{"formula": "Pb2MoO5", "sg": "C2/m", "case": "+3% uniaxial strain along [100]", "xc": "PET-MAD-S 1.6 (machine-learned potential)", "elastic strain energy [meV/atom]": 2.466, "σ (uniaxial, tension positive) [GPa]": 1.508}
{"formula": "Zr-Al-Sn compound ZrAl₂Sn", "sg": "Pmm2", "case": "+2% [100] uniaxial strain, lateral dimensions fixed", "xc": "PET-OMat-S (machine-learned potential)", "elastic strain energy [meV/atom]": 3.907, "σ (uniaxial, tension positive) [GPa]": 2.677}
{"formula": "copper indium aluminum sulfide (Cu₂InAlS₄)", "sg": "I4̄", "case": "under biaxial strain of -1% in the (001) plane", "xc": "PET-OMat-S (machine-learned potential)", "elastic strain energy [meV/atom]": 1.024, "average in-plane stress (σ_xx + σ_yy)/2 (tensile > 0) [GPa]": -0.809}
{"formula": "tungsten molybdenum silicide (W₂MoSi₆)", "sg": "C222", "case": "shear strain of +4.5% between the [100] and [001] directions", "xc": "PET-OMAD-S (machine-learned potential)", "elastic strain energy [meV/atom]": 10.53, "τ [GPa]": 5.686}